Calculated properties

r²SCAN run on orthorhombic N₄Nb₂TiW (No. 25) finished: formation energy = -1.19 eV/atom
PET-OMat-S (machine-learned potential) run on tetragonal CuMoTi₂ (No. 123) finished: C44 = 23.76 GPa, Hill-averaged Poisson ratio = 0.378, speed of sound (longitudinal, polycrystalline) = 5.205 km/s, aggregate shear-wave velocity V_S = 2.308 km/s, θ_D^el = 312.6 K
r²SCAN run on orthorhombic Hf₂O₈SiSn (No. 65) finished: formation energy = -2.97 eV/atom
GGA-PBEsol run on SrYPt2 (Amm2) (remark: without LO-TO splitting) finished: top zone-centre optical mode = 165 cm^-1
HSE06+D3 run on cinnabar (HgS) (P3221), +2.25% shear strain between [0001] and [1-100] finished: mean nearest-neighbour distance = 2.365 angstrom, minimum distance from S to its nearest neighbors = 2.360 angstrom, maximum distance from S to its first-shell neighbors = 2.370 angstrom
DFT-LDA run on hexagonal BrF₂Rb (No. 194) finished: ε_s = 4.9
HSE run on white tin (Sn), -3.6% uniaxial strain along [100], other dimensions held finished: lowest zone-center optical phonon frequency (negative if imaginary) = 50.22 cm^-1
GGA-PBEsol run on tetragonal AgNb₂Ru (No. 123) (remark: without LO-TO splitting) finished: top zone-centre optical mode = 250 cm^-1
HSE run on tetragonal BaPt₂Zn₂ (No. 139), at 2 GPa (remark: without LO-TO splitting) finished: top zone-centre optical mode = 172 cm^-1
MS0 run on tetragonal KO₄Rb₂V (No. 121), at 2.5 GPa finished: cell volume per atom = 19.6 Å3/atom
GW (G0W0 from HSE06) run on KSrAs (F-43m) finished: calculated direct band gap = 2.548 eV
GGA-PBEsol run on orthorhombic Ag₂PbS₂Te₂Zn (No. 42) finished: formation energy = -0.18 eV/atom
PET-OMat-S (machine-learned potential) run on ZrTiFe2 (P4/mmm) finished: cell volume per atom = 14.4 Å3/atom
GGA-PBEsol run on tetragonal BaSrZn₂ (No. 123) finished: direction-averaged ρλ = 15.98 10⁻¹⁶ Ω m², resistivity–mean free path product in the basal plane = 14.29 10⁻¹⁶ Ω m², out-of-plane (c-axis) ρλ product = 20.98 10⁻¹⁶ Ω m², Hill-averaged Poisson ratio = 0.212, speed of sound (longitudinal, polycrystalline) = 3.220 km/s, aggregate shear-wave velocity V_S = 1.947 km/s
SOGGA run on Cu2Al2Te3Se (C2) finished: cell volume per atom = 25.1 Å3/atom
MACE-MPA-0 (machine-learned potential) run on TaNbV2C2 (P3m1) finished: lowest zone-center optical phonon frequency (negative if imaginary) = 60.00 cm^-1